First-principles data

Compound	Space group	Theory	CIELAB lightness L*	Color coordinate a*	Color parameter b*	CIELAB chroma
monoclinic GaY6Se2S3	C2/m, no. 12	r2SCAN	65	3	2	4
NiP4	P21/c	r2SCAN	67	1	-6	6
orthorhombic AuTi2B2	Cmmm, no. 65	r2SCAN	75	-1	2	2
hexagonal Zn3Ir2NiZr3	P-62m, no. 189	r2SCAN	80	-3	1	3